Simulation summary

According to DFT-PBEsol, a neutral ruthenium monovacancy in SrRuBi2 [No. 12] (32-atom cell) (remark: doubtful) has a N(E) within ~0.4 eV of E_F of 0.479 states/eV per atom. At the DFT (r2SCAN) level, a 2D sheet of Ta3CrTe7Se shows a N(E) within ~0.4 eV of E_F of 0.365 states/eV per atom, a spin polarization P close to the Fermi level of 14.75 % and a largest local magnetic moment (spin contribution) of 2.185 μ_B.